Computed values

Crystal	Space group	Case	Theory	Remark	Result
CH2CHCHC* → CHCHCHC* + H* on C49 TiSi2(021) (Si-terminated, a < c < b setting)	-	-	rev-vdW-DF2	not checked against measurements	energy of reaction with all species adsorbed separately 0.06 eV
tetragonal (P42/nmc) ZrO2 with Al on 6.25% of the cation sites, Ge on 3.12% of the cation sites and compensating vacancies on 1.56% of the O sites	-	stress-free, one quasi-random Zr29Al2GeO63 cell	r2SCAN+rVV10	the tetragonal cell is distorted, and is tetragonal only on average	density 5.880 g/cm³; effective frequency of the polar lattice vibrations 250 cm-1
clean Ru(0001) surface	-	reaction Ru(EtCp)2 → C14H17Ru* + H* (by C-H scission; Ru(EtCp)2 = bis(ethylcyclopentadienyl)ruthenium) at a full inhibitor layer of benzotriazole (bound by benzotriazole → C6H5N3*; 1.9 per nm²), less one molecule per cell,, 1.57 nm² periodic slab, gas held at 10 Pa	transition-state theory on r2SCAN+rVV10	not checked against measurements; with estimated vibrations	lg(r_net / s⁻¹) per site, competing pathways excluded, T = 150 °C 4.2; lg(r_net / s⁻¹) per site, competing pathways excluded, T = 250 °C 4.1; lg(r_net / s⁻¹) per site, competing pathways excluded, T = 350 °C 4.1
low-density amorphous InGaZnO4 (5.24 g/cm³) with an O vacancy	-	average over 7 sites, each O site surrounded by 2 Ga + 1 Zn	HSE06	a learned potential made the glass; probably too shallow; leaves out levels buried in the valence band	occupied KS defect level relative to the CBM, charge state 0 -1.81 eV
amorphous SiO2 with 4.1 OH groups/nm²	-	C atom (in C8H20HfO4; bonded to 3 H and C; C-C 1.52 Å; one of 3 alike) of reacted Hf(OEt)4 (split into C6H15HfO3 (on O) and C2H5O (on Si)), adsorbate coverage of 0.34 per nm²	r2SCAN ΔSCF on r2SCAN+rVV10 geometries	its lab check passed, but had no case like this; one small patch, and a learned potential made the glass; the surface is metastable, as it has a lower form; other products may be lower	C 1s core-electron binding energy (CEBE) from the adsorbate-free substrate's vacuum level on a scale anchored to one measured line 289.68 eV
Si	Fd-3m	recoiling Si atom, bonded to 4 Si, 144-atom cell at 0 K, kicked about 3° off [100], 52° from pointing at a bonded neighbour, on a line that passes 1.9 Å from the Si atom 1.4 Å ahead, one trajectory after a recoil of 15.7 eV	RPBE on r2SCAN geometries	not checked against measurements	max. PE over trajectory frames (perfect lattice taken as zero) 12.75 eV
monoclinic HfO2	P21/c	N on O's site, on the 4e site with 3 Hf + 1 O neighbours at a mean 2.19 Å	r2SCAN with HSE06 band edges	a charge may not be stable; an unsure finite-size correction; the carriers may be the host's own; the host's gap may be too narrow; this method missed its lab check	transition level ε(5+/4+) measured from the VBM 0.18 eV; transition level ε(5+/4+) measured down from the CBM 5.50 eV
the gas-phase protolysis Si(CH3)3(N(CH3)2) + HI → SiI(CH3)3 + HN(CH3)2	-	-	ωB97X-D3(BJ)	-	ΔS of reaction at 1 bar and 298 K 14.1 J/(mol K); ZPE correction to ΔH_rxn 15.2 kJ/mol
beta-Si3N4	P63/m, No. 176	Cr-for-Si substitution, charge -2, spin 2, about Cs symmetry, nucleus: N with 2 Si at 1.65 to 1.66 Å and 1 Cr at 1.94 Å, 1.94 Å from the atom with the most spin	PBEsol on HSE06 geometries	the sign means little, as η is near 1	e²Qq/h (¹⁴N) 1.08 MHz
gas-phase DEA pathway from ZnH(SH) to the fragment anion SH⁻ and its neutral counterpart ZnH	-	-	r2SCAN-D4//ωB97X-D3(BJ)	not checked against measurements	thermochemical reaction threshold ΔE(0 K) 1.39 eV
gas-phase dissociation SiMe(CF3) → SiMe + CF3	-	-	CCSD(T)//ωB97X-D3(BJ)	not checked against measurements	D_0 3.16 eV
amorphous WO3 slab model of tungsten native oxide with 4.1 OH/nm² relative to an amorphous HfO2 slab with 6.7 OH/nm²	-	initial uptake of MoO2Cl2 after the inhibitor acetylacetone (enol) (100 Pa; a layer with a one-molecule gap in each cell wherever it stays), precursor partial pressure 10 Pa	transition-state theory on ωB97M-V//r2SCAN+rVV10 (no better than guessing on published processes)	r2SCAN+rVV10 missed its lab check on sticking probabilities; first steps on ideal surfaces, not a film's selectivity; one patch of a glass that a learned potential made; the limits are for a further step that takes 1 s or no time; this approach missed its lab check on selectivity; uptake on HfO2 is rough; uptake on oxidised W is rough	lower bound of log10 of the oxidized-W-to-HfO2 uptake-rate ratio at 250 °C -3.1; upper limit of the common logarithm of the ratio of the uptake rate on oxidized tungsten to that on HfO2 at 250 °C -1.9